Calculated properties

r²SCAN run on amorphous indium zinc oxide with an atomic In:Zn ratio of 1:1, O atom (bonded to 4 In; 2.86 Å from the defect) at an O vacancy holding two H (charge 0; as two H on metals; the missing O was bonded to 3 In and 1 Zn; nearest metals Zn at 1.9 Å, In at 2.1 Å, In at 2.2 Å, In at 2.8 Å and In at 3.0 Å) (remark: not checked against measurements; a learned potential made the glass; with the core hole its sign may differ) finished: initial-state O 1s core-level shift (CLS) from the mean O binding energy in the defect-free film = 0.54 eV, initial-state contribution to the O 1s binding energy shift, referenced to the same atom with no defect present = 0.16 eV
PBEsol (partly with r2SCAN force constants) + T-matrix and Boltzmann transport run on indium gallium zinc oxide [R3m], Ce_Ga defect, ordered structure, charge state +1, phonon-carrier scattering neglected, directionally averaged (remark: the same calculation in r2SCAN missed its lab check on dopants that give free carriers; the defect's scattering is probably a little low; the real, disordered material conducts heat much less well) finished: κL at 300 K with 1 × 10¹⁷ defects/cm³ = 22.7 W/mK, κ_lat(300 K) at a defect concentration of 1×10¹⁸ cm⁻³ = 22.6 W/mK, lattice thermal conductivity at 300 K for a defect concentration of 1 × 10¹⁹ cm⁻³ = 21.9 W/mK, κ_latt(300 K) at a defect concentration of 1×10²⁰ cm⁻³ = 18.2 W/mK, lattice thermal conductivity at 300 K for a defect concentration of 1 × 10²¹ cm⁻³ = 10.9 W/mK
rev-vdW-DF2 run on (CH3)3CNH2 adsorbed on Mo(110) precovered with 5.3 I per nm², 1.12 nm² cell finished: d(N_ads–Mo_surf), shortest = 2.42 Å, largest C-C bond length inside the adsorbate = 1.54 Å, adsorbate C–N bond length = 1.52 Å
r²SCAN run on diplatinum silicide [I4/mmm], [100] tensile deformation with full transverse and shear relaxation (remark: this method missed its lab check) finished: σ_ideal/E = 0.096
RPBE//rev-vdW-DF2 run on the reaction CH3OH* → CH2OH* + H* on Ru(10-15) precovered with 1.2 dmbd per nm², 1.69 nm² cell, dmbd: 2,3-dimethylbutadiene (remark: not checked against measurements) finished: reaction energy with each species adsorbed separately = -0.36 eV
r2SCAN+rVV10 run on one CO molecule on free-standing monolayer 1H-MoS2 with a vacancy of one Mo and all its six S neighbours (remark: r2SCAN+rVV10 missed its lab check on the few such cases measured; the empty opening is metastable; one such state, which may not be the lowest) finished: chemisorbed-state energy referenced to the gas phase = -2.56 eV
r2SCAN ΔSCF on r2SCAN+rVV10 geometries run on clean GaAs(110) slab, C atom (bonded to 3 F and C; C-F 1.34 to 1.35 Å, C-C 1.53 Å) of intact adsorbed hexafluoroacetylacetone (enol), adsorbed at an areal density of 0.74/nm² (remark: not checked against measurements) finished: C 1s BE shift relative to the C site in gaseous H(hfac) with bonds to 3 F and C and heavy-atom neighbors at 1.32, 1.34, 1.35 and 1.54 Å = -2.18 eV, initial-state part of the C 1s shift (relative to C bonded to 3 F and C in gaseous Hhfac, 1.32, 1.34, 1.35 and 1.54 Å from its heavy neighbours) = -0.92 eV, final-state (screening) part of the C 1s shift (relative to C bonded to 3 F and C in gaseous Hhfac, 1.32, 1.34, 1.35 and 1.54 Å from its heavy neighbours) = -1.26 eV
HSE06 on r2SCAN geometries run on amorphous indium zinc oxide with an atomic In:Zn ratio of 5:1, O atom (bonded to 4 In; 2.71 Å from the defect) at interstitial H (charge -1; as a hydroxyl; nearest metals In at 2.4 Å, In at 2.7 Å, In at 2.8 Å, In at 2.8 Å and Zn at 3.2 Å) (remark: such values missed their lab check; a learned potential made the glass; it may ionize in a larger cell; metals trap two of the electrons, and in HSE06 such forms are almost never as stable as charge +1; includes a lasting rearrangement of the glass) finished: oxygen-17 quadrupolar coupling C_Q = -1.77 MHz
r2SCAN+rVV10 run on Ni bulk crystal [Fm-3m], etch reaction Ni(s) + 2 HCl(g) + TMEDA(g) → NiCl2(TMEDA)(g) + H2(g) (TMEDA = tetramethylethylenediamine) finished: ΔE_overall per atom removed = -1.40 eV
r2SCAN on r2SCAN+rVV10 geometries run on fluorinated monoclinic HfO2(001) with 7.6 × 10¹⁴ bridging F atoms/cm², surface O atom (bonded to 2 Hf, and to B of the adsorbate; 0.2 Å below the adsorbate-free surface's top heavy atom) beside intact adsorbed BF3, adsorbed at an areal density of 0.95/nm² (remark: one of several forms of this termination; the surface is metastable, as it has a lower form) finished: ground-state q_Bader(O) = -1.41 e, final-state Bader charge of O, including the core-hole charge = -0.83 e
HSE run on α-aluminum oxide [R-3c], (C_Al + Ga_Al) complex, charge 0, spin 1/2, about C1 symmetry, nucleus: Al with 6 O at 1.75 to 2.17 Å, 3.15 Å from the atom with the most spin, mean of 2 alike (remark: this charge is never the stable one; the sign means little, as η is near 1) finished: ²⁷Al nuclear quadrupole coupling constant (NQCC) = -8.45 MHz, asymmetry of the EFG tensor = 0.95
r2SCAN+rVV10 run on monolayer HfSe2 on a polar monolayer of α-In2Se3-type In2Te3, 2×2 on √3×√3 cells, rotated by 30°, the polar layer strained to fit, the polar layer's dipole towards HfSe2, which lies on its fourfold side (remark: not checked against measurements; rough, as the gap is nearly or fully closed) finished: valence band maximum relative to the vacuum above (at 0.43 of the way from Γ to K in the supercell's folded zone) = -5.003 eV, layer 1 character of the valence-band maximum (bottom layer = 1) = 100 %, layer 2 character of the valence-band maximum (bottom layer = 1) = 0.00 %, conduction band minimum at the supercell Γ point relative to the vacuum level above = -4.987 eV, proportion of the conduction-band-edge state localised in layer 1 from the bottom = 0.00 %, proportion of the conduction-band-edge state localised in layer 2 from the bottom = 100 %
RPBE//rev-vdW-DF2 run on H* + Ti(CH3)Cl3* → CH4* + TiCl3* on Al-terminated Al3Ti(110) (remark: this method puts whole depositions too far uphill) finished: reaction energy with each species adsorbed separately = -0.60 eV
ωB97M-V/C-PCM//B3LYP-D4 run on H3O⁺-mediated Al–N bond hydrolysis in AlCl2(H2O)–NH2 (AlN cluster model) in aqueous solution, explicit solvation by 3 extra waters, 1 molar etchant, hydrolytic mechanism (remark: this method missed its lab check; includes the metal's uptake of water; the metal may hold too few waters) finished: Gibbs free energy of association of the separated reactants into the reactant complex at 25 °C = -31.5 kJ mol⁻¹, TS ΔG relative to infinitely separated reactants, Al-N cleavage and H transfer, 25 °C = 30.4 kJ mol⁻¹, G(product complex) − G(separated reactants) at 25 °C = -17.9 kJ mol⁻¹
r2SCAN+rVV10 run on SF6 adsorbed on α-cristobalite SiO2(101) with 4.9 F per nm², coverage 0.61 per nm², intact finished: deformation energy of the surface = 0.00 eV, ΔE_def of the adsorbate = 0.00 eV, E_int between the deformed adsorbate and surface = -0.28 eV, non-local dispersion part of the adsorption energy = -0.20 eV
ωB97M-V/C-PCM//B3LYP-D4 with no outer waters run on [Fe(H3SiO4)(H2O)5]⁺(aq) + H3SiO4⁻(aq) ⇌ [Fe(H3SiO4)2(H2O)4](aq) + H2O, ligand, in any protonation state: silicate (remark: the same calculation in ωB97M-V/SMD missed its lab check) finished: log10 of the complex formation constant at 25 °C = 10.4
r2SCAN+rVV10 run on N2 adsorbate on the clean (110) surface of tantalum, intact molecule, surface coverage 0.81 nm^-2 finished: deformation energy of the surface = 0.24 eV, ΔE_def of the adsorbate = 2.74 eV, E_int between the deformed adsorbate and surface = -6.52 eV, non-local dispersion part of the adsorption energy = -0.20 eV, zero-point vibrational energy difference upon adsorption = 0.05 eV, largest harmonic wavenumber of the adsorbed species = 1100 cm⁻¹
r²SCAN run on non-crystalline In–Ga–Zn oxide with [In]:[Ga]:[Zn] = 2:1:3, O atom (bonded to 2 In and 2 Zn; 2.66 Å from the defect) at an O vacancy (charge +2; the missing O was bonded to 1 In and 3 Zn; nearest metals Zn at 1.9 Å, Zn at 2.1 Å, In at 2.5 Å, Zn at 2.6 Å and Zn at 3.1 Å) (remark: such values missed their lab check; a learned potential made the glass) finished: oxygen-17 quadrupolar coupling C_Q = -2.03 MHz, asymmetry ηQ of the quadrupole coupling tensor = 0.69
r²SCAN run on amorphous indium gallium oxide with an atomic In:Ga ratio of 3:1, In atom (bonded to 6 O; 2.60 Å from the defect) at interstitial H (charge +1; as a hydroxyl; nearest metals Ga at 2.5 Å, In at 2.5 Å, In at 2.6 Å, In at 2.6 Å and In at 3.1 Å) (remark: not checked against measurements; a learned potential made the glass; without the cell's charged background, about 0.2 eV higher per unit of positive charge; with the core hole its sign may differ) finished: initial-state In 1s core-level shift (CLS) from the mean In binding energy in the defect-free film = 0.07 eV, initial-state contribution to the In 1s binding energy shift, referenced to the same atom with no defect present = 0.09 eV
r²SCAN run on tungsten [Pm-3n], P_i defect, PH3 and H2 partial pressures of 1 bar each, compound formation neglected (remark: not checked against measurements) finished: log₁₀ ceq (dissolved P atoms per host atom, T = 100 °C) = -52.7, log₁₀ ceq (dissolved P atoms per host atom, T = 400 °C) = -29.1, log₁₀ ceq (dissolved P atoms per host atom, T = 800 °C) = -18.0
HSEsol run on zircon (ZrSiO4), (La_Zr + Y_Zr) complex, lowest-energy structure taken separately for each charge (remark: not checked against measurements) finished: acceptor ionization energy (0/-1) = 0.42 eV, pressure coefficient of the (0/-1) transition level relative to the valence band maximum = -2 meV/GPa, pressure coefficient of EC − ε(0/-1) = 28 meV/GPa
ωB97X-D3(BJ) run on reactant adduct in the vapor-phase ligand-exchange step ZrH2Cl2 + BH3 → ZrH3Cl + BH2Cl, multiplicity: singlet finished: Mayer bond order (MBO) of the additional H–B bond linking the reactants = 0.69, Hirshfeld charge of the first reactant fragment = 0.13 e
r2SCAN+rVV10//rev-vdW-DF2 run on scission of surface-bound CH3OH into surface-bound CH3 and OH on Ir(111) predosed with Cl to 7.8 atoms/nm², 1.03 nm² of surface per periodic cell (remark: the same calculation in rev-vdW-DF2 missed its lab check on clean surfaces' barriers; the layer rearranges into a higher form than its reference, and a lower one may exist; the search may have missed a lower arrangement of the layer; a lower path, on which other bonds change too, may exist) finished: Ea from the adsorbed reactant = 2.88 eV, reverse activation energy relative to the separately adsorbed products = 2.19 eV
r²SCAN run on 2H-tungsten diselenide, (O_Se + V_W) complex, 2H polytype, at the measured lattice, charge -3, Cs symmetry, local vibrational mode: the 4th highest of 4, mostly of atoms other than the defect's O, in a phonon gap finished: mode KE fraction on one W at 1.95 Å from defect O (higher of 2 values) = 0.24, squared amplitude of the normalised mass-weighted eigenvector on a W atom 1.95 Å from the defect O, smaller of 2 such values = 0.22, squared amplitude of the normalized mass-weighted eigenvector on a nearby Se atom (larger value of 2 such atoms) = 0.10, modal KE fraction (nearby Se, lower value of 2) = 0.08
PBEsol on HSE06 geometries run on amorphous HfO2 film on amorphous SiO2, interstitial O (charge 0; 0.7 Å into the amorphous SiO2 from the interface; nearest its centre are O at 0.0 Å, Si at 1.6 Å and Hf at 2.0 Å) in a stack (remark: atoms' shifts narrowly missed their lab check; one small model of the interface; includes a wider rearrangement of the stack; atoms move off their sites) finished: initial-state O 1s binding energy shift due to the defect, for a single atom 3.1 Å from the defect centre = -0.09 eV, initial-state O 1s binding energy shift due to the defect, for a single atom 3.2 Å from the defect centre = -0.08 eV, initial-state Si 2p binding energy shift due to the defect, for a single atom 3.3 Å from the defect centre = -0.07 eV, initial-state O 1s binding energy shift due to the defect, for a single atom 3.4 Å from the defect centre = -0.07 eV, initial-state O 1s binding energy shift due to the defect, for a single atom 3.6 Å from the defect centre = -0.06 eV, initial-state Hf 4f binding energy shift due to the defect, for a single atom 3.7 Å from the defect centre = -0.09 eV
HSE06-D3//r2SCAN+rVV10 run on octafluorocyclobutane adsorbed on Ge(100)-(2×1), with one H on each dimer atom, intact molecule, surface coverage 0.78 nm^-2 (remark: not checked against measurements) finished: ΔE_ads (negative means binding) = -0.26 eV
DD-r2SCAN run on 4H-silicon carbide [P63mc], defect pair of antisite silicon on the carbon sublattice and vanadium replacing silicon, lowest-energy structure taken separately for each charge (remark: not checked against measurements) finished: acceptor ionization energy (0/-1) = 2.35 eV, pressure coefficient of the (0/-1) transition level relative to the valence band maximum = 11 meV/GPa, pressure coefficient of EC − ε(0/-1) = -8 meV/GPa
HSE06 on r2SCAN geometries run on amorphous gallium zinc oxide with an atomic Ga:Zn ratio of 5:1, O atom (bonded to 2 Ga and 2 Zn; 2.93 Å from the defect) at an O vacancy holding two H (charge +2; as one H on metal and a hydroxyl; the missing O was bonded to 3 Ga; nearest metals Ga at 1.8 Å, Ga at 1.8 Å, Ga at 2.5 Å, Ga at 3.3 Å and Ga at 3.4 Å) (remark: such values missed their lab check; a learned potential made the glass) finished: oxygen-17 quadrupolar coupling C_Q = 3.98 MHz
r2SCAN on r2SCAN+rVV10 geometries run on amorphous GeSe2, reaction Ge-Se + HBr → Ge-Br + H-Se of one molecule with one Ge-Se bond, at one 2.65 Å bond picked as typical, with the attacked Ge bonded to 3 Se, and the leaving Se to 3 Ge at angles of 97° and 105° to the bond (remark: the same calculation in r2SCAN+rVV10 missed its lab check on reaction energies; a learned potential made the glass; the attacked bond doesn't fully break) finished: reaction energy relative to the gas-phase molecule and the pristine glass (negative = exothermic) = 0.99 eV
PW6B95-D3(BJ)//ωB97X-D3(BJ) run on bimolecular gas-phase abstraction step GeH3 + ZrCl4 → GeH3Cl + ZrCl3 (remark: the same calculation in ωB97M-V missed its lab check on transition metals' reaction enthalpies) finished: enthalpy change from reactants to products at 298 K = 66.9 kJ mol⁻¹
GGA-PBEsol run on layered hexagonal phase of GaN containing zinc at 8.33% and silicon at 8.33% of the cation sites, constrained to stay flat, film constrained in plane to the (0001) net of the wurtzite phase, equibiaxial strain -2%, alloy modeled by one Ga40Zn4Si4N48 SQS (remark: not checked against measurements) finished: a-axis lattice parameter = 3.104 Å, unit-cell parameter c = 5.385 Å
PBEsol on HSE06 geometries run on aluminum nitride, (C_N + Li_Al) complex, charge -2, spin 1/2, about C3v symmetry, nucleus: Al with 4 N at 1.87 to 1.90 Å, 4.25 Å from the atom with the most spin, mean of 6 alike finished: ²⁷Al nuclear quadrupole coupling constant (NQCC) = 2.13 MHz, net spin within the atom's Voronoi cell = 0.003 electrons